Q: What does PBEsol give for Li substituting for Ag (site 3 of 4) in Pt3Ag2 (P1) (1 in 12)?
A: The average DOS within approximately ±0.4 eV of the Fermi level is 0.845 states/eV per atom.